r2SCAN with spin–orbit coupling gives holes in defect chalcopyrite CdGa2Te4 [I-4] a Seebeck coefficient at 900 K (doping 1e+18 per cm³) of 641 μV/K, a Seebeck coefficient at 900 K (doping 1e+19 per cm³) of 445 μV/K, a Seebeck coefficient at 900 K (doping 1e+20 per cm³) of 259 μV/K and a Seebeck coefficient at 900 K (doping 1e+21 per cm³) of 106 μV/K.
HSE06 with spin–orbit coupling gives electrons as charge carriers in Ir1 O6 Sr2 Ta1 [C2/m, #12] a Seebeck coefficient at 900 K (doping 1e+18 per cm³) of -716 μV/K, a Seebeck coefficient at 900 K (doping 1e+19 per cm³) of -518 μV/K, a Seebeck coefficient at 900 K (doping 1e+20 per cm³) of -320 μV/K and a Seebeck coefficient at 900 K (doping 1e+21 per cm³) of -135 μV/K.
r2SCAN with spin–orbit coupling predicts that holes in cubic perovskite NdAlO3 [Pm-3m] has a Seebeck coefficient at 900 K (doping 1e+18 per cm³) of 805 μV/K, a Seebeck coefficient at 900 K (doping 1e+19 per cm³) of 607 μV/K, a Seebeck coefficient at 900 K (doping 1e+20 per cm³) of 410 μV/K and a Seebeck coefficient at 900 K (doping 1e+21 per cm³) of 222 μV/K.
r2SCAN with spin–orbit coupling predicts that electrons in Sr2PdO3 [Immm] (remark: The undoped crystal's own electrons and holes change the coefficient by 10 μV/K or more up to 10¹⁹ per cm³ at 600 K and up to 10²⁰ at 900 K, and the second set's often at heavier doping and lower temperature too. Those values hang on the gap, and on giving electrons and holes the same relaxation time. r2SCAN usually makes a gap too narrow. HSE06 gives these bands a gap of 2.03 eV) has a Seebeck coefficient at 900 K (doping 1e+18 per cm³) of -236 μV/K, a Seebeck coefficient at 900 K (doping 1e+19 per cm³) of -277 μV/K, a Seebeck coefficient at 900 K (doping 1e+20 per cm³) of -296 μV/K and a Seebeck coefficient at 900 K (doping 1e+21 per cm³) of -118 μV/K.
HSE06 with spin–orbit coupling predicts that electrons as charge carriers in Au1 La3 S7 Sn1 [P6_3, #173] has a Seebeck coefficient at 900 K (doping 1e+18 per cm³) of -693 μV/K, a Seebeck coefficient at 900 K (doping 1e+19 per cm³) of -495 μV/K, a Seebeck coefficient at 900 K (doping 1e+20 per cm³) of -299 μV/K and a Seebeck coefficient at 900 K (doping 1e+21 per cm³) of -118 μV/K.
r2SCAN with spin–orbit coupling gives hole transport in rock-salt KH a Seebeck coefficient at 900 K (doping 1e+18 per cm³) of 890 μV/K, a Seebeck coefficient at 900 K (doping 1e+19 per cm³) of 692 μV/K, a Seebeck coefficient at 900 K (doping 1e+20 per cm³) of 493 μV/K and a Seebeck coefficient at 900 K (doping 1e+21 per cm³) of 296 μV/K.
HSE06 with spin–orbit coupling predicts that hole transport in chalcopyrite NaPN2 [I-42d, #122] has a Seebeck coefficient at 900 K (doping 1e+18 per cm³) of 881 μV/K, a Seebeck coefficient at 900 K (doping 1e+19 per cm³) of 683 μV/K, a Seebeck coefficient at 900 K (doping 1e+20 per cm³) of 484 μV/K and a Seebeck coefficient at 900 K (doping 1e+21 per cm³) of 286 μV/K.
r2SCAN with spin–orbit coupling gives holes in K2ZnTe2 [Ibam] a Seebeck coefficient at 900 K (doping 1e+18 per cm³) of 717 μV/K, a Seebeck coefficient at 900 K (doping 1e+19 per cm³) of 519 μV/K, a Seebeck coefficient at 900 K (doping 1e+20 per cm³) of 322 μV/K and a Seebeck coefficient at 900 K (doping 1e+21 per cm³) of 133 μV/K.
r2SCAN with spin–orbit coupling gives holes in AgB4O6F [C2] (remark: The holes are so heavy that they may hop rather than move in bands, which the calculation assumes) a Seebeck coefficient at 900 K (doping 1e+18 per cm³) of 843 μV/K, a Seebeck coefficient at 900 K (doping 1e+19 per cm³) of 644 μV/K, a Seebeck coefficient at 900 K (doping 1e+20 per cm³) of 445 μV/K and a Seebeck coefficient at 900 K (doping 1e+21 per cm³) of 243 μV/K.
r2SCAN with spin–orbit coupling gives hole transport in B4 Y1 [P4/mbm, #127] (remark: The undoped crystal's own electrons and holes change the coefficient by 10 μV/K or more up to 10²¹ per cm³ at 300 K, up to 10²¹ at 600 K and up to 10²¹ at 900 K, and the second set's often at heavier doping and lower temperature too. Those values hang on the overlap, and on giving electrons and holes the same relaxation time. r2SCAN can close a real gap. HSE06 gives these bands no gap) a Seebeck coefficient at 900 K (doping 1e+18 per cm³) of 2 μV/K, a Seebeck coefficient at 900 K (doping 1e+19 per cm³) of 2 μV/K, a Seebeck coefficient at 900 K (doping 1e+20 per cm³) of 3 μV/K and a Seebeck coefficient at 900 K (doping 1e+21 per cm³) of 11 μV/K.
r2SCAN with spin–orbit coupling predicts that electrons as charge carriers in Hg2 I1 Na1 O2 [P6_222, #180] has a Seebeck coefficient at 900 K (doping 1e+18 per cm³) of -547 μV/K, a Seebeck coefficient at 900 K (doping 1e+19 per cm³) of -350 μV/K and a Seebeck coefficient at 900 K (doping 1e+20 per cm³) of -166 μV/K.
r2SCAN with spin–orbit coupling predicts that electrons as charge carriers in Ba1 Hf2 O7 Sr2 [I4/mmm, #139] has a Seebeck coefficient at 900 K (doping 1e+18 per cm³) of -600 μV/K, a Seebeck coefficient at 900 K (doping 1e+19 per cm³) of -402 μV/K, a Seebeck coefficient at 900 K (doping 1e+20 per cm³) of -211 μV/K and a Seebeck coefficient at 900 K (doping 1e+21 per cm³) of -74 μV/K.